First-principles data

| Crystal | System | Theory | Remark | Result |
|---|---|---|---|---|
| gas-phase reaction HN(CH3)2 + SiH(NH2)3 → H2 + Si(NH2)3(N(CH3)2) | second reactant: a molecular model of a hydride on nitride; surface modeled: silicon nitride | transition-state theory with Eckart tunneling on PBE0-D3(BJ)//ωB97X-D3(BJ) | not checked against measurements | log₁₀ of the rate coefficient in cm³ molecule⁻¹ s⁻¹ at 100 °C in the high-pressure limit -29.1; log₁₀ of the rate coefficient in cm³ molecule⁻¹ s⁻¹ at 200 °C in the high-pressure limit -26.3; log₁₀ of the rate coefficient in cm³ molecule⁻¹ s⁻¹ at 300 °C in the high-pressure limit -24.4; log₁₀ of the rate coefficient in cm³ molecule⁻¹ s⁻¹ at 400 °C in the high-pressure limit -23.1 |
| Si(100)(2×1) with 0.5 ML OH and 0.5 ML H paired on each dimer, with OH confined to one side of the row | C atom (in C3H7O; bonded to H, O and 2 C) of reacted acetone (turned into C3H7O (with H from the slab, on Si)), coverage = 0.85/nm2 | r2SCAN on r2SCAN+rVV10 geometries | other products may be lower | Bader effective charge of carbon in the ground state 0.51 e; atoms-in-molecules (AIM) charge on C with the core vacancy present and its charge counted -0.58 e; adsorbate's uptake of Bader electrons in response to core ionisation (overstates the charge transfer) 0.17 |
| Mo(C₆H₆)(CO)₂ + NH₃ → MoH(C₆H₆)(NH₂)(CO)₂ (gas phase, oxidative addition) | - | transition-state theory with Eckart tunneling on r2SCAN-D4//ωB97X-D3(BJ) | the same calculation in ωB97M-V missed its lab check on rates; may be far slower at low pressure; the pair may be trapped as a complex | log₁₀ of the rate coefficient in cm³ molecule⁻¹ s⁻¹ at 100 °C in the high-pressure limit -15.6; log₁₀ of the rate coefficient in cm³ molecule⁻¹ s⁻¹ at 200 °C in the high-pressure limit -15.1; log₁₀ of the rate coefficient in cm³ molecule⁻¹ s⁻¹ at 300 °C in the high-pressure limit -14.7; log₁₀ of the rate coefficient in cm³ molecule⁻¹ s⁻¹ at 400 °C in the high-pressure limit -14.4 |
| AlCl3 adsorbed on α-cristobalite SiO2(101) with 2.4 OSiMe3 and 2.4 OH per nm² | coverage 0.61 per nm², intact | RPBE-D3//r2SCAN+rVV10 | not checked against measurements; distant slab atoms move, so it may depend on the cell's size; one of several forms of this termination; counts from the monomer, though the vapour can be largely dimers | adsorption energy E_ads (negative = exothermic) -1.19 eV |
| gaseous GeH3(vinyl)⁺ | doublet, cation of: vinylgermane | ωB97X-D3(BJ) | - | highest Hirshfeld spin population ρ_spin of an individual monatomic H ligand on the central Ge 0.05; net spin population on the vinyl moiety from Hirshfeld partitioning 0.88 |
| the gas-phase dissociative ionization e⁻ + BH(OEt) → B(OEt) + H⁺ + 2 e⁻ | - | ωB97M-V//ωB97X-D3(BJ) | not checked against measurements | 0 K thermochemical limit for the reaction 15.69 eV |
| reaction V(OH)(g) → V(g) + OH(g) | - | CCSD(T)//ωB97X-D3(BJ) | not checked against measurements; a ground state's spin is unsure | bond dissociation energy at 0 K 4.36 eV |
| AlAs | substitutional Mn impurity at the Al site, chemical potentials referenced to the elemental phases | HSE06 hybrid DFT | a hybrid suits this metal reservoir poorly; not checked against measurements | formation energy (E_F = E_g/2) 0.41 eV; energetically most favorable charge state, Fermi level halfway between VBM and CBM -1 e; charge-state +1 formation energy (E_F at the VB maximum) 0.94 eV; charge-state 0 formation energy (E_F at the VB maximum) 0.98 eV; charge-state -1 formation energy (E_F at the VB maximum) 1.46 eV |
| gas-phase dissociative ionization e⁻ + GeH(OMe)2 → Ge(OMe)2 + H⁺ + 2 e⁻ | - | CCSD(T)//ωB97X-D3(BJ) | not checked against measurements | 0 K thermochemical limit for the reaction 14.67 eV |
| aqueous cleavage of the Si-Si bond of SiH(OSiH3)(SiH3)-SiH3 (a cluster model of silicon's native oxide) by water | microsolvated by 3 additional waters, in pure water, associative channel | LC-ωPBE-D3(BJ)/SMD//B3LYP-D4 | this method missed its lab check | Gibbs free energy barrier at 25 °C (largest rise from the reactants or any preceding minimum) 120.0 kJ mol⁻¹; lg(k/s⁻¹) per bond from Eyring theory in pure H2O at 25 °C -8.2 |
| the gas-phase reaction SnH3(OSiMe3) → SnH2 + SiMe3(OH) | - | r2SCAN-D4//PBE0-D3(BJ) | not checked against measurements | single-step enthalpy barrier at 298 K 187.2 kJ mol⁻¹ |
| reaction Si(OH)₃-SiH₃ + F⁻ (Si-Si cleavage, aqueous, Si cluster model) | no further explicit waters, etchant at 1 mol/L, associative path | PBE0-D3(BJ)/SMD//B3LYP-D4 | this method missed its lab check; with so few waters the separated reactants lie too high, so the etchant seems too reactive | product-complex free energy at 25 °C, referenced to the free reactants -122.8 kJ mol⁻¹ |
| the gas-phase dissociative ionization e⁻ + MoBr5 → MoBr4⁺ + Br + 2 e⁻ | - | B2GP-PLYP-D3(BJ)//ωB97X-D3(BJ) | not checked against measurements | 0 K thermochemical limit for the reaction 9.65 eV |
| amorphous In-Ga-Zn-O (In:Ga:Zn = 4:2:3) | Zn atom (neighbours O at 1.94, 1.96, 1.97 and 1.99 Å; nearest metal In at 3.07 Å; 2.01 Å from the defect) at an O vacancy (charge +2; the missing O was bonded to 1 Ga and 2 Zn; nearest metals Zn at 2.0 Å, Ga at 2.1 Å, Zn at 2.3 Å, In at 3.5 Å and Ga at 3.6 Å) | HSE06 on r2SCAN geometries | such values missed their lab check; a learned potential made the glass | ⁶⁷Zn NQCC (C_Q) 17.7 MHz; electric field gradient asymmetry parameter 0.42 |
| interstitial chlorine just below the iridium (111) surface | 1.7 Cl atoms/nm², lowest-energy site 2.15–4.3 Å below the surface | rev-vdW-DF2 | a whole plane shifted sideways, so it may depend on the slab's size; metastable, as a structure with a displaced host atom lies over 1 eV lower | Cl height above the topmost atoms of the clean surface -2.32 Å; d_min(Cl–Ir) 2.28 Å; QTAIM charge of Cl -0.28 e |
| low-density amorphous InGaZnO₄ (4.75 g/cm³) | Zn atom (bonded to 4 O at 1.90 to 2.10 Å), pristine, quenched model 4 | r2SCAN meta-GGA | such values missed their lab check; a learned potential made the glass | ⁶⁷Zn NQCC (C_Q) 16.1 MHz; electric field gradient asymmetry parameter 0.89 |